DFT results

HSE gives Hf6CN2 (space group #162) a computed energy band gap of 0.00 eV.